Q: What does r2SCAN+rVV10 give for the reaction Se-Se + HBr → Se-Br + H-Se of one molecule with one Se-Se bond in a-GeSe₂ (at one 2.34 Å bond picked as typical, with the attacked Se bonded to 1 Se and 1 Ge, and the leaving Se to 1 Se and 1 Ge at an angle of 102° to the bond, before the molecule comes) (remark: a learned potential made the glass)?
A: The q_Bader(attacked Se) is -0.24 e and the atoms-in-molecules (AIM) net charge of the leaving selenium is -0.22 e.

Q: What does HSE06-D3(BJ)//r2SCAN+rVV10 give for the etch step (*N)3Si(NH2) + HF(g) → (*N)3SiF + NH3(g) (HF replacing NH2, with a neighbouring group of the surface as the proton's relay) on amorphous Si3N4 with 4.3 NH2 and 4.3 NH per nm² (at the Si that starts bonded to N at 1.73, N at 1.73, N at 1.79 and N at 1.79 Å, whose 1.73 Å bond breaks, 1.16 nm² cell) (remark: not checked against measurements; its edge-sharing tetrahedra may be unusually reactive; one patch of a glass that a learned potential made; one site of one small amorphous model; the surface is metastable, as it has a lower form)?
A: The ΔE (separated reactants → separated products) is -0.97 eV, the energy of the adsorbed products relative to the separated reactants is -1.29 eV and the desorption energy of the gas-phase product is 0.32 eV.

Task: estimate the LAK on r2SCAN geometries result for an In atom (bonded to 4 O and 1 H; to 5 O without the defect; 1.84 Å from the defect) at interstitial H (charge -1; as H on metal; nearest metals Ga at 1.7 Å, In at 1.8 Å, Ga at 2.7 Å, In at 3.1 Å and Ga at 3.3 Å) in a-InGaO (In:Ga = 1:1) (remark: such values missed their lab check, which had only other elements; a learned potential made the glass; usually not the lowest form at this charge; includes a lasting rearrangement of the glass).
Answer: QCC C_Q for In-115 -264 MHz

Q: What does HSE06 ΔSCF give for a Si atom (bonded to 4 N at 1.71 to 1.76 Å; 3.2 Å from the defect's centre; 4.7 Å into the amorphous Si3N4 from the interface) at an N vacancy (charge +1; 3.6 Å into the amorphous Si3N4 from the interface) in a stack of Si₃N₄-on-silicon system with (111) substrate orientation (remark: atoms' shifts narrowly missed their lab check; one small model of the interface; atoms move off their sites; the frozen core made Si's shifts 12% too large in test molecules; includes this model's interface dipole)?
A: The Si 2p BE shift (zero at the mean line inside defect-free Si) is 3.44 eV.

Q: What does ωB97M-V/SMD//B3LYP-D4 with no outer waters give for the aqueous conversion of [TiO(C9H7NO)(H2O)4]²⁺ (distorted octahedral, singlet, ligand bound by 1 phenolic O, protonated at ring N) to [TiO(C9H7NO)(H2O)3]²⁺ (trigonal bipyramidal, singlet, ligand bound by 1 phenolic O, protonated at ring N) (balanced by liquid water; ligand, in any protonation state: 8-hydroxyquinolinate) (remark: not checked against measurements)?
A: The standard Gibbs energy difference (products − reactants) at 25 °C is 2.1 kJ mol⁻¹.

Task: estimate the PBEsol with a finer k-mesh on r2SCAN+rVV10 geometries result for a polar Pca2_1 Hf₀.₅Zr₀.₅O₂(001) slab between two RuAl(110) electrodes held at the same potential (8 cation planes thick, ordered alloy, CsCl-type RuAl strained to fit the film, abrupt single-domain model, polarization counted from cubic fluorite, with 1/2 O removed and 1/2 N added for each outermost cation at its top interface, at the bottom electrode) (remark: the same calculation in r2SCAN+rVV10 missed its lab check; includes any change in the interface's bonding).
Answer: switching-induced shift of the electron injection barrier (P away from minus toward the electrode) -0.04 eV

Task: estimate the PBEsol result for randomly placed Cl atoms on Al sites in CuAl2 (I4/mcm) (11.9 per 100 lattice sites, or 18% of the Al sites) (remark: the lattice partly rebuilt itself on relaxing; a cell changed shape, which a film might not allow).
Answer: d_min(Cl–Cl) 2.90 Å, minimum Cl–Cu nearest-neighbor distance 2.17 Å, minimum Cl–Al nearest-neighbor distance 2.23 Å, d_min(Cu–Cu) 2.35 Å, minimum Cu–Al nearest-neighbor distance 2.37 Å and d_min(Al–Al) 2.52 Å

Task: estimate the HSE06 on r2SCAN geometries result for an O atom (bonded to 1 In, 1 Ga and 1 Zn; 3.31 Å from the defect) at interstitial H (charge -1; as H on metal; nearest metals Zn at 1.7 Å, In at 2.0 Å, Ga at 3.0 Å, In at 3.3 Å and Zn at 3.4 Å) in amorphous In-Ga-Zn-O (In:Ga:Zn = 3:2:1) (remark: such values missed their lab check; a learned potential made the glass; usually not the lowest form at this charge; includes a lasting rearrangement of the glass).
Answer: C_Q(¹⁷O) 5.38 MHz

Task: estimate the r²SCAN result for Sc-vacancy-assisted migration of Sc-site Zn in cubic Sc₂O₃ (path: the lowest for long-range travel, charge -4) (remark: the pair may not be bound; a rival form or path lies close; not checked against measurements).
Answer: migration volume (positive if pressure raises the barrier) 1.2 Å³, strain derivative of the migration barrier for biaxial strain in the (001) plane (tensile positive), minimum over orientations -109 meV/%, maximum ∂Em/∂ε_biax over orientations, (001) plane, tensile strain positive 80 meV/%, min. dE_m/dε over orientations (uniaxial stress ∥ [110], tensile ε > 0) -85 meV/% and highest change in migration barrier per unit tensile strain over all orientations, uniaxial stress along [110] 66 meV/%

Q: What does rev-vdW-DF2 give for an ordered monolayer of the thiol C10H5F17S (R-SH → RS* + ½ H2, R = 1H,1H,2H,2H-perfluorodecyl) on bare Ir(111) (2.24 molecules per nm², 1 per cell) (remark: not checked against measurements; a thicker slab probably binds a little more strongly)?
A: The grafting energy per molecule from the vapour onto the ungrafted surface (favourable when negative) is -2.41 eV and the grafting energy per unit area from the vapour onto the ungrafted surface (negative = favourable) is -5.4 eV/nm².

Task: estimate the r²SCAN result for an O atom (bonded to 1 Ga and 3 Zn; to 1 Ga and 2 Zn without the defect; 3.87 Å from the defect) at interstitial H (charge -1; as a hydroxyl; nearest metals Zn at 2.4 Å, Zn at 2.5 Å, Zn at 2.6 Å, Zn at 2.6 Å and Ga at 3.2 Å) in amorphous Ga-Zn oxide (Ga:Zn = 1:2) (remark: such values missed their lab check; a learned potential made the glass; metals trap two of the electrons, and in HSE06 such forms are almost never as stable as charge +1; includes a lasting rearrangement of the glass).
Answer: C_Q(¹⁷O) -2.51 MHz and asymmetry parameter η of the electric field gradient tensor 0.24

Task: estimate the r2SCAN+rVV10 result for the etch step (*Si)2(*SiH)Si• + PF5(g) → (*Si)2(*SiH)SiF + PF4(g) (the dangling bond taking F from PF5) on silicon (100) surface in the 2×1 reconstruction with one hydrogen atom at each end of every dimer (1.18 nm² cell) (remark: not checked against measurements; other bonds change too).
Answer: ΔE (separated reactants → separated products) -0.23 eV, energy of the adsorbed products relative to the separated reactants -0.60 eV and desorption energy of the gas-phase product 0.37 eV

Q: What does r2SCAN ΔSCF on r2SCAN+rVV10 geometries give for an F atom (bonded to Ta; F-Ta 1.84 Å) of intact adsorbed TaF5 on bare (010) surface of NiSi (space group Pnma, b < a and b < c) (coverage 0.89 per nm²) (remark: its lab check passed, but had no case like this; the thin slab distorts; the surface is metastable, as it has a lower form; partly dissociated, with a bond stretched by over 18%; at best metastable, as a reacted form is lower)?
A: The F 1s core-level binding energy relative to EF (calibrated against one experimental peak) is 685.67 eV.

Task: estimate the r2SCAN with HSE06 band edges result for a substitutional Er impurity at the In site in InAlP₂ (No. 115).
Answer: only thermodynamically stable charge state 0.00 e

Q: What does HSE06 on r2SCAN geometries give for an O atom (neighbours Ga at 1.79 Å (which has 4 O), Zn at 1.94 Å (4 O), In at 2.23 Å (4 O); 3.48 Å from the defect) at an O vacancy holding one H (charge -1; as H on metal; the missing O was bonded to 2 In, 1 Ga and 1 Zn; nearest metals Ga at 1.8 Å, In at 2.1 Å, In at 2.2 Å, Zn at 2.2 Å and In at 3.5 Å) in amorphous In-Ga-Zn-O (In:Ga:Zn = 5:1:3) (remark: such values missed their lab check; a learned potential made the glass; it may ionize in a larger cell; metals trap two of the electrons, and in HSE06 such forms are almost never as stable as charge +1)?
A: The C_Q(¹⁷O) is 4.87 MHz and the asymmetry parameter η of the electric field gradient tensor is 0.71.

Task: estimate the PBEsol result for w-ZnO with 12.5% Y and 6.25% compensating vacancies on the cation sublattice (stress-free, one quasi-random Zn39Y6O48 cell) (remark: not checked against measurements).
Answer: electromechanical coupling factor kt² 10.9 %

Q: What does r²SCAN give for an O atom (bonded to 5 Zn; 3.33 Å from the defect) at interstitial H (charge +1; as a hydroxyl; nearest metals Zn at 2.4 Å, Zn at 2.5 Å, Zn at 2.5 Å, Zn at 2.6 Å and Zn at 2.6 Å) in a-GaZnO (Ga:Zn = 1:5) (remark: not checked against measurements; a learned potential made the glass; without the cell's charged background, about 0.2 eV higher per unit of positive charge; with the core hole its sign may differ)?
A: The O 1s binding energy shift without final-state effects, relative to the O average in the defect-free film is 0.20 eV and the O 1s binding energy shift in the initial-state approximation, relative to the same atom without the defect is 0.18 eV.

Q: What does LDA on r2SCAN+rVV10 geometries give for an M-phase (P21/c) ZrO₂ (1̄11) film with 6 layers of metal ions and vacuum on both sides (bare, doped with 1 Y for Zr and 1 interstitial H per 44 Å² cell, dopants in the outermost cation layer) (remark: not checked against measurements)?
A: The doping energy with bixbyite Y₂O₃ and H₂O as reservoirs and monoclinic ZrO₂ as product phase is -1.691 eV per Y and the change in vacuum-level offset upon doping (face nearer the dopants minus far face) is -0.83 eV.

Task: estimate the optB88-vdW//rev-vdW-DF2 result for MoF₆ on CO-precovered Mo(110) (5.3 CO/nm²) (1.12 nm² cell) (remark: the same calculation in rev-vdW-DF2 missed its lab check on clean surfaces; the layer rearranges into a higher form than its reference, and a lower one may exist; an adsorbed state may be short-lived).
Answer: surface binding energy of the adsorbate, Eb (negative if bound) -2.56 eV and coverage-induced change in adsorption energy from the clean surface (positive if weaker) 0.24 eV

Task: estimate the DD-r2SCAN + one-dimensional multiphonon theory with HSE06 coupling result for a substitutional Si impurity at the Ga site neighboring a vacant In site in InGaZnO₄ (No. 10) (with its cations ordered, on the In site with 6 O neighbours at a mean 2.19 Å, net spin 2 μB at charge 0 and 1 μB at charge -1) (remark: one charge is never the lowest (negative U); the same atoms are lower as another defect; from an extrapolated curve; such values missed their lab check badly, and real capture can be far faster).
Answer: direct multiphonon electron capture cross-section at 300 K, charge state 0 2.7e-18 cm²

Q: What does RPBE//rev-vdW-DF2 give for the reaction N2* → 2 N* on Sc/Si-terminated ScSi(010) (axes c < a < b) (remark: not checked against measurements)?
A: The ΔrE for separately adsorbed species is -0.78 eV.

Q: What does rev-vdW-DF2//r2SCAN+rVV10 give for the reaction In-O-H* + SiH3(NiPr2) → In-O-SiH3* + HNiPr2 (next cycle's ligand exchange; following O-H* + InMe3 → O-InMe2* + CH4 and then O-InMe2* + H2O → O-InMe(OH)* + CH4 and then O-InMe(OH)* + H2O → O-In(OH)2* + CH4; the grafted In is bonded to one O and one OH of the surface) on (101) face of α-cristobalite (SiO₂) bearing 4.9 single silanols (≡Si–OH) per square nanometre (1.63 nm² cell) (remark: r2SCAN+rVV10 missed its lab check on barriers; a barrierless path may exist; a lower path may exist; other bonds change too; the starting surface has a lower form)?
A: The reverse activation energy relative to the adsorbed products is 1.47 eV and the maximum rise in energy from any state to a later one on the full reaction and desorption profile is 1.33 eV.

Task: estimate the r2SCAN+rVV10//rev-vdW-DF2 result for the reaction SiHOC(CF3)(CHC(CF3)(O))* → SiOC(CF3)(CHC(CF3)(O))* + H* on Cu(111) (remark: not checked against measurements).
Answer: ΔrE for separately adsorbed species 0.21 eV

Task: estimate the HSE06 on r2SCAN geometries result for MgZnO₂ (Pmc21) with 6.25% of the Zn sites occupied by Sb (1.3×10²¹ cm⁻³) (ordered alloy, periodic array of neutral dopants, at the undoped r2SCAN lattice, site symmetry m, no spin-orbit coupling) (remark: this method missed its lab check; another form is close in energy, and other methods may prefer it).
Answer: computed energy gap change due to doping, between the band edges of host character 0.225 eV

Task: estimate the DLPNO-CCSD(T)/CBS//B3LYP-D4 plus ωB97M-V/SMD solvation result for the aqueous [SiF₃(SiH₂BH₃)]⁻ → [SiF₃(OSiH₂BH₃)]⁻ conversion by H₂O₂ with release of H₂O (undissociated molecules at 1 mol/L in pure water, no explicit solvent) (remark: checked against only a few measurements).
Answer: free energy of reaction ΔGr (T = 25 °C) -538.8 kJ mol⁻¹

Task: estimate the r2SCAN+rVV10 on rev-vdW-DF2 geometries result for an ordered monolayer of the phosphonic acid C7H9O3P (R-PO(OH)2 → RPO3H* + H*, R = benzyl, H* on a surface anion) on bare anatase TiO₂(101) slab (2.58 molecules per nm², 1 per cell) (remark: this kind of calculation missed its lab check; such changes were mostly too negative; protons moved, so the layer isn't quite the equation's product).
Answer: Φ_coated − Φ_uncoated (step in E_vac at zero band bending) -0.34 eV

Task: estimate the ωB97M-V//r2SCAN+rVV10 result for Cl₂ on GaN(0001) terminated by a 3:1 mix of OH and H₂O on the top Ga atoms (coverage 0.95 per nm², intact) (remark: not checked against measurements; the slab has an unscreened polarization field; the surface is metastable, as it has a lower form).
Answer: adsorption energy, negative when adsorption is favourable -0.17 eV

Q: What does r2SCAN+rVV10 on r2SCAN geometries give for an extra Sb atom in phosphosilicate glass with one P to eight Si (charge 0, mean over cells) (remark: not checked against measurements; the glass is a bond-switching model; a lower path may be missing)?
A: The Em (10 Å, from lowest-energy site) is 2.05 eV.

Task: estimate the PBEsol on HSE06 geometries result for an O vacancy with 2 N in place of 2 O beside it (charge +5; spin moment 1 μB; 0.9 Å into the amorphous Al2O3 from the interface; nearest its centre are N at 0.3 Å, N at 1.1 Å and Zn at 2.2 Å) in a stack of amorphous Al₂O₃ film on amorphous InGaZn₄O₇ (remark: atoms' shifts narrowly missed their lab check; one small model of the interface; includes a wider rearrangement of the stack; atoms move off their sites).
Answer: defect-induced initial-state O 1s core-level shift for one atom 3.5 Å from the defect center 1.08 eV, defect-induced initial-state O 1s core-level shift for one atom 3.6 Å from the defect center 1.54 eV, defect-induced initial-state O 1s core-level shift for one atom 3.7 Å from the defect center 1.08 eV, defect-induced initial-state O 1s core-level shift for one atom 3.8 Å from the defect center 0.04 eV, defect-induced initial-state O 1s core-level shift for one atom 4.1 Å from the defect center 1.80 eV and defect-induced initial-state O 1s core-level shift for one atom 4.2 Å from the defect center 1.77 eV

Q: What does HISS give for a Mo vacancy near the interface of amorphous HfO2 on monolayer MoS2 (3.0 Å into the monolayer MoS2 from interface 1, at a site bonded to 6 S) (remark: one site in one model; includes a wider rearrangement of the stack; the carrier is trapped on other atoms nearby; not converged with the cell's size; the same calculation in HSE06 missed its lab check)?
A: The (+3/+2) charge transition level above the VBM of monolayer MoS₂ is 0.74 eV, the (+2/+1) charge transition level above the VBM of monolayer MoS₂ is 0.83 eV, the (+1/0) charge transition level above the VBM of monolayer MoS₂ is 1.29 eV and the (0/-2) charge transition level above the VBM of monolayer MoS₂ is 1.64 eV.

Task: estimate the result of a collision-limit estimate on ωB97M-V//PBE0-D3(BJ) for the gas-phase reaction Hf(OMe)3(OtBu) → Hf(OMe)3 + OtBu (remark: not checked against measurements).
Answer: log₁₀ of the upper-bound high-pressure-limit rate coefficient in s⁻¹ at 200 °C -34.6, log₁₀ of the upper-bound high-pressure-limit rate coefficient in s⁻¹ at 300 °C -25.0 and log₁₀ of the upper-bound high-pressure-limit rate coefficient in s⁻¹ at 400 °C -18.2

Q: What does RPBE//rev-vdW-DF2 give for the reaction Hf(NH3)Cp2* → Hf(NH2)Cp2* + H* on Hf/N-terminated HfN(100) (remark: the barrier may be far too high, as the path may not begin at the reactant's lowest pose; DFT didn't follow the whole path)?
A: The ETS − EIS, with the adsorbed reactant as initial state is 1.18 eV.